When a substitutional Sc impurity at the Zr site (site 1 of 3) in HfZr2Co3 in No. 164 (substitution level 1/12) is calculated with PBEsol+DMFT, the max. long-lived d moment (PM state) is 0.585 μB and the maximum equal-time d-shell moment is 1.525 μB. We ran PBEsol+D3(BJ)+SOC on a 2D slab of WSTe in No. 160 (1L) (remark: doubtful) and found that its conduction band minimum below the vacuum level is 4.5 eV. We ran DFT-HSE06 on ordered Cd0.8Zn0.2S0.6Se0.4 (010) in No. 8 (6.2 Å slab) and found that its calculated minimum direct energy gap is 2.638 eV. We ran SevenNet-l3i5 (machine-learned potential) on a substitutional Cu impurity at the Ni site in SrNi2Al9 in No. 191 (substitution level 1/12) and found that its substitution energy is 1.3 eV. When Co substituting for Ge in Ni2GeO4 in Fd-3m (1 in 8) is calculated with r²SCAN+rVV10 (remark: doubtful: the run may have ended in a false, metastable or unconverged electronic or spin state), the substitution energy is 3.3 eV. We ran r²SCAN+D3(BJ) on a 2D slab of HfSn3S4Se4 in No. 8 (2 layers thick) and found that its energy of cleavage is 0.3 J/m^2. When BaSrCrO4 (010) in No. 11 (14.4 Å slab) is calculated with HISS, the ionization potential (IP) is 5.8 eV. We ran DFT-PBEsol on magnesium scandium selenide in No. 111 and found that its E_form is -1.3 eV per atom.